Computed values

When α-lithium nitride is calculated with hybrid DFT (HSE06), the calculated E_g^dir is 2.22 eV.